Q: What does r2SCAN give for L21 Co₂NbSn?
A: The electrons per atom (filled shells, Sn 5p) is 3.1 and the band centre from the Fermi level (filled shells, Sn 5p) is -4.82 eV.

Q: What does r2SCAN give for MoPt2-type VPt2 in Immm?
A: The electrons per atom (filled shells, V 3d) is 3.8, the band centre from the Fermi level (filled shells, V 3d) is -2.01 eV, the electrons per atom (filled shells, Pt 5d) is 8.9 and the band centre from the Fermi level (filled shells, Pt 5d) is -3.80 eV.

Task: estimate the r2SCAN result for MgPd4Sb2 in P4/mmm.
Answer: electrons per atom (filled shells, Pd 4d) 9.5, band centre from the Fermi level (filled shells, Pd 4d) -3.24 eV, electrons per atom (filled shells, Sb 5s) 1.6, band centre from the Fermi level (filled shells, Sb 5s) -10.32 eV, electrons per atom (filled shells, Sb 5p) 3.6 and band centre from the Fermi level (filled shells, Sb 5p) -4.12 eV

Task: estimate the r2SCAN+rVV10 result for the sodium lanthanum selenide NaLaSe₂ in R3̄m.
Answer: electrons per atom (filled shells, La 5d) 1.8, electrons per atom (filled shells, La 4f) 0.2, band centre from the valence band top (filled shells, La 4f) -0.71 eV, electrons per atom (filled shells, Se 4p) 4.9 and band centre from the valence band top (filled shells, Se 4p) -1.21 eV

Q: What does r2SCAN+U give for dicesium plutonyl tetrachloride in C2/m?
A: The electrons per atom (filled shells, O 2p) is 4.1, the band centre from the valence band top (filled shells, O 2p) is -3.31 eV, the electrons per atom (filled shells, Cl 3p) is 5.5 and the band centre from the valence band top (filled shells, Cl 3p) is -0.98 eV.

Task: estimate the r2SCAN result for the Ba-Mg-Ga compound Ba₃MgGa₄ in Pmmn.
Answer: electrons per atom (filled shells, Ba 5p) 6.0, band centre from the Fermi level (filled shells, Ba 5p) -14.33 eV, electrons per atom (filled shells, Ga 4s) 1.4, band centre from the Fermi level (filled shells, Ga 4s) -5.75 eV, electrons per atom (filled shells, Ga 4p) 2.8 and band centre from the Fermi level (filled shells, Ga 4p) -1.95 eV

Task: estimate the r2SCAN result for the Ag-In-Ga compound Ag₂InGa₂ in C2/m.
Answer: electrons per atom (filled shells, Ag 4d) 9.7, band centre from the Fermi level (filled shells, Ag 4d) -5.37 eV, electrons per atom (filled shells, In 5s) 1.4, band centre from the Fermi level (filled shells, In 5s) -4.71 eV, electrons per atom (filled shells, In 5p) 1.7 and band centre from the Fermi level (filled shells, In 5p) -3.52 eV

Task: estimate the r2SCAN result for the zirconium nickel nitride Zr₄Ni₂N in Fd3̄m.
Answer: electrons per atom (filled shells, Zr 4d) 3.0, band centre from the Fermi level (filled shells, Zr 4d) -2.29 eV, electrons per atom (filled shells, Ni 3d) 8.8, band centre from the Fermi level (filled shells, Ni 3d) -2.27 eV, electrons per atom (filled shells, N 2p) 4.1 and band centre from the Fermi level (filled shells, N 2p) -4.80 eV

Q: What does r2SCAN give for the barium zinc silicide Ba₂Zn₆Si₃ in P6̄2m?
A: The electrons per atom (filled shells, Ba 5p) is 6.0, the band centre from the Fermi level (filled shells, Ba 5p) is -13.50 eV, the electrons per atom (filled shells, Zn 3d) is 10, the band centre from the Fermi level (filled shells, Zn 3d) is -7.53 eV, the electrons per atom (filled shells, Si 3p) is 4.1 and the band centre from the Fermi level (filled shells, Si 3p) is -2.61 eV.

Task: estimate the r2SCAN result for the Hf-Zr-Pd compound Hf₂ZrPd₃ in P4/mmm.
Answer: electrons per atom (filled shells, Hf 5d) 2.9, band centre from the Fermi level (filled shells, Hf 5d) -2.96 eV, electrons per atom (filled shells, Zr 4d) 2.9, band centre from the Fermi level (filled shells, Zr 4d) -1.91 eV, electrons per atom (filled shells, Pd 4d) 9.2 and band centre from the Fermi level (filled shells, Pd 4d) -4.01 eV

Q: What does r2SCAN give for the Ta-Pd-Ag compound Ta₃PdAg in I4mm?
A: The electrons per atom (filled shells, Ta 5d) is 4.0, the band centre from the Fermi level (filled shells, Ta 5d) is -2.16 eV, the electrons per atom (filled shells, Pd 4d) is 9.2, the band centre from the Fermi level (filled shells, Pd 4d) is -3.56 eV, the electrons per atom (filled shells, Ag 4d) is 9.7 and the band centre from the Fermi level (filled shells, Ag 4d) is -5.47 eV.

Task: estimate the r2SCAN+U result for the lithium chromium fluoride LiCrF₄ in P2₁/c.
Answer: electrons per atom (filled shells, Cr 3d) 3.9, band centre from the valence band top (filled shells, Cr 3d) -2.15 eV, electrons per atom (filled shells, F 2p) 5.7 and band centre from the valence band top (filled shells, F 2p) -3.67 eV

Task: estimate the r2SCAN result for La4GaSn3 in Pmm2.
Answer: electrons per atom (filled shells, La 5d) 2.1, band centre from the Fermi level (filled shells, La 5d) -1.63 eV, electrons per atom (filled shells, La 4f) 0.1, band centre from the Fermi level (filled shells, La 4f) -1.36 eV, electrons per atom (filled shells, Ga 4s) 1.2 and band centre from the Fermi level (filled shells, Ga 4s) -5.87 eV

Q: What does r2SCAN+U give for the strontium chromium ruthenium oxide Sr₂CrRuO₆ in C2/m?
A: The electrons per atom (filled shells, Cr 3d) is 4.1, the band centre from the valence band top (filled shells, Cr 3d) is -2.83 eV, the electrons per atom (filled shells, Ru 4d) is 5.6, the band centre from the valence band top (filled shells, Ru 4d) is -4.57 eV, the electrons per atom (filled shells, O 2p) is 5.1 and the band centre from the valence band top (filled shells, O 2p) is -3.26 eV.

Q: What does r2SCAN+rVV10 give for La₄SnTe₂Se in P2/m?
A: The electrons per atom (filled shells, Se 4p) is 4.5 and the band centre from the Fermi level (filled shells, Se 4p) is -4.26 eV.

Q: What does r2SCAN+rVV10 give for the thallium lead indium bromide TlPbInBr₆ in P3̄1c?
A: The electrons per atom (filled shells, In 5s) is 0.9, the band centre from the valence band top (filled shells, In 5s) is -6.13 eV, the electrons per atom (filled shells, In 5p) is 1.5, the electrons per atom (filled shells, Br 4p) is 5.4 and the band centre from the valence band top (filled shells, Br 4p) is -1.83 eV.

Task: estimate the r2SCAN result for the Co-Pt-Bi compound CoPt₅Bi in P4/mmm.
Answer: electrons per atom (filled shells, Co 3d) 7.5, band centre from the Fermi level (filled shells, Co 3d) -2.96 eV, electrons per atom (filled shells, Pt 5d) 9.0, band centre from the Fermi level (filled shells, Pt 5d) -3.36 eV, electrons per atom (filled shells, Bi 6s) 1.8 and band centre from the Fermi level (filled shells, Bi 6s) -11.47 eV

Task: estimate the r2SCAN+rVV10 result for C6H7ClINO4 in P-1.
Answer: electrons per atom (filled shells, C 2p) 2.8, band centre from the valence band top (filled shells, C 2p) -4.75 eV, electrons per atom (filled shells, H 1s) 0.6, band centre from the valence band top (filled shells, H 1s) -6.86 eV, electrons per atom (filled shells, O 2p) 4.7 and band centre from the valence band top (filled shells, O 2p) -4.17 eV

Q: What does r2SCAN+rVV10 give for the barium gold tin antimonide BaAu₂SnSb in I4̄m2?
A: The electrons per atom (filled shells, Ba 5p) is 6.0, the band centre from the Fermi level (filled shells, Ba 5p) is -13.73 eV, the electrons per atom (filled shells, Au 5d) is 9.7, the band centre from the Fermi level (filled shells, Au 5d) is -4.76 eV, the electrons per atom (filled shells, Sn 5s) is 1.7 and the band centre from the Fermi level (filled shells, Sn 5s) is -6.97 eV.

Task: estimate the r2SCAN result for Hf2TiNiPd3As4 in Pm.
Answer: electrons per atom (filled shells, Pd 4d) 9.2, band centre from the Fermi level (filled shells, Pd 4d) -3.96 eV, electrons per atom (filled shells, As 4s) 1.6, band centre from the Fermi level (filled shells, As 4s) -12.11 eV, electrons per atom (filled shells, As 4p) 3.8 and band centre from the Fermi level (filled shells, As 4p) -4.26 eV

Task: estimate the r2SCAN+U result for SrV10O15 in Cmce.
Answer: electrons per atom (filled shells, V 3d) 3.2, band centre from the valence band top (filled shells, V 3d) -2.52 eV, electrons per atom (filled shells, O 2p) 5.1 and band centre from the valence band top (filled shells, O 2p) -4.96 eV

Task: estimate the r2SCAN result for LaTaIr2Al in I-4m2.
Answer: electrons per atom (filled shells, La 5d) 2.2, band centre from the Fermi level (filled shells, La 5d) -2.66 eV, electrons per atom (filled shells, La 4f) 0.2, band centre from the Fermi level (filled shells, La 4f) -2.21 eV, electrons per atom (filled shells, Ta 5d) 3.9 and band centre from the Fermi level (filled shells, Ta 5d) -2.96 eV

Q: What does r2SCAN give for Zr6TiIn5 in P2/m?
A: The electrons per atom (filled shells, Zr 4d) is 3.1, the band centre from the Fermi level (filled shells, Zr 4d) is -1.47 eV, the electrons per atom (filled shells, Ti 3d) is 2.8, the band centre from the Fermi level (filled shells, Ti 3d) is -1.06 eV, the electrons per atom (filled shells, In 5s) is 1.1 and the band centre from the Fermi level (filled shells, In 5s) is -6.05 eV.

Task: estimate the r2SCAN result for the plutonium platinum gallium silicide Pu₂Pt₄GaSi₃ in P4̄m2.
Answer: electrons per atom (filled shells, Pu 6d) 2.5, band centre from the Fermi level (filled shells, Pu 6d) -3.57 eV, electrons per atom (filled shells, Pu 5f) 5.3, band centre from the Fermi level (filled shells, Pu 5f) -1.10 eV, electrons per atom (filled shells, Pt 5d) 8.9 and band centre from the Fermi level (filled shells, Pt 5d) -4.27 eV

Q: What does r2SCAN give for YCuGa2 in Cmcm?
A: The electrons per atom (filled shells, Y 4d) is 2.0, the band centre from the Fermi level (filled shells, Y 4d) is -2.22 eV, the electrons per atom (filled shells, Cu 3d) is 9.7, the band centre from the Fermi level (filled shells, Cu 3d) is -3.54 eV, the electrons per atom (filled shells, Ga 4s) is 1.1 and the band centre from the Fermi level (filled shells, Ga 4s) is -6.73 eV.

Task: estimate the r2SCAN+rVV10 result for the rubidium thallium tin iodide RbTl₂Sn₂I₇ in Imm2.
Answer: electrons per atom (filled shells, Rb 4p) 6.0, band centre from the valence band top (filled shells, Rb 4p) -11.22 eV, electrons per atom (filled shells, Tl 6s) 1.9, band centre from the valence band top (filled shells, Tl 6s) -4.86 eV, electrons per atom (filled shells, Tl 6p) 1.0 and electrons per atom (filled shells, Sn 5s) 1.9

Task: estimate the r2SCAN result for Ba3Ti4Ta4O21 in C2/c.
Answer: electrons per atom (filled shells, Ba 5p) 5.9, band centre from the valence band top (filled shells, Ba 5p) -10.35 eV, electrons per atom (filled shells, Ti 3d) 1.9, band centre from the valence band top (filled shells, Ti 3d) -3.15 eV, electrons per atom (filled shells, Ta 5d) 2.3 and band centre from the valence band top (filled shells, Ta 5d) -3.71 eV

Q: What does r2SCAN give for the sodium lithium thallium fluoride Na₂LiTlF₆ in P2₁/c?
A: The electrons per atom (filled shells, Tl 6s) is 0.6, the band centre from the valence band top (filled shells, Tl 6s) is -4.35 eV, the electrons per atom (filled shells, Tl 6p) is 0.5, the band centre from the valence band top (filled shells, Tl 6p) is -2.18 eV, the electrons per atom (filled shells, F 2p) is 5.7 and the band centre from the valence band top (filled shells, F 2p) is -1.17 eV.

Q: What does r2SCAN+rVV10 give for C12H12ClCuN4O4S4 in P-1?
A: The electrons per atom (filled shells, Cl 3p) is 1.4 and the band centre from the valence band top (filled shells, Cl 3p) is -8.32 eV.

Q: What does r2SCAN+rVV10 give for the La-Ga-Bi compound La₈GaBi₅ in I4̄?
A: The electrons per atom (filled shells, La 5d) is 2.1, the band centre from the Fermi level (filled shells, La 5d) is -1.91 eV, the electrons per atom (filled shells, La 4f) is 0.1, the band centre from the Fermi level (filled shells, La 4f) is -1.49 eV, the electrons per atom (filled shells, Ga 4s) is 1.2 and the band centre from the Fermi level (filled shells, Ga 4s) is -5.65 eV.

Task: estimate the r2SCAN result for the Pt-Cu-In compound Pt₃Cu₃In₂ in Pmmm.
Answer: electrons per atom (filled shells, Pt 5d) 9.1, band centre from the Fermi level (filled shells, Pt 5d) -3.44 eV, electrons per atom (filled shells, Cu 3d) 9.7, band centre from the Fermi level (filled shells, Cu 3d) -2.94 eV, electrons per atom (filled shells, In 5s) 1.2 and band centre from the Fermi level (filled shells, In 5s) -6.65 eV

Q: What does r2SCAN+rVV10 give for the rubidium scandium thorium telluride Rb₃ScTh₂Te₆ in C2/m?
A: The electrons per atom (filled shells, Rb 4p) is 6.0, the band centre from the Fermi level (filled shells, Rb 4p) is -12.94 eV, the electrons per atom (filled shells, Sc 3d) is 1.7, the band centre from the Fermi level (filled shells, Sc 3d) is -2.77 eV, the electrons per atom (filled shells, Th 6d) is 2.7 and the electrons per atom (filled shells, Th 5f) is 0.5.